Simulation summary

Q: What does DFT (LDA) give for orthorhombic SnPbS2 (space group No. 38) ((001)-plane biaxial strain: +1%, cell clamped out of plane)?
A: The effective mass of electrons is 0.20 m_e.

Task: estimate the r2SCAN+D3(BJ) result for monoclinic SO3 (sulfur(VI) oxide) (space group No. 14) (under +6.75% shear between [001] and [010]).
Answer: effective mass of electrons 0.79 m_e

Task: estimate the vdW-DF2 result for cubic FeNaCs2Br6 (space group No. 225) (remark: not the ground state; doubtful).
Answer: effective mass of electrons 3.05 m_e

Task: estimate the MS2 result for Ga2Se2Te (space group I41md) (-0.5% biaxial strain in the (100) plane) (remark: doubtful).
Answer: effective mass of electrons 0.40 m_e